Computed values

Within r²SCAN+rVV10, BaLuYSn2Se (Pmmn) (wavelength: 633, thickness: 10) is found to have a CIE b* of 3, a CIE 1976 a,b chroma of 5, a solar absorptivity of a planar surface of 59 %, a light transmittance τv of a layer of thickness 10 nm under daylight illumination of 36 %, a photon-energy span of the hyperbolic band of 0.25 eV and a reflectance difference between polarizations at 633 nm of 8 points.